DFT results

crystal  space group  system  functional  result
intermetallic Sc2RuSn  P4/mmm  (110) facet, 6.8 Å slab  DFT (PBEsol)  WF 4.07 eV
NbTa2AsP2  Amm2  (010) facet, 10.0 Å slab  r2SCAN meta-GGA  computed band-gap energy 0.00 eV
intermetallic YScCu2Ga2  P-3m1  Al substituting for Ga (Al_Ga), substituted fraction x = 1/12  r²SCAN+SOC  electronic density of states near the Fermi level (within about 0.4 eV) 0.470 states/eV per atom
yttrium lutetium tungsten nitride (YLuW2N6)  C2/c  -  rSCAN  computed band-gap energy 2.48 eV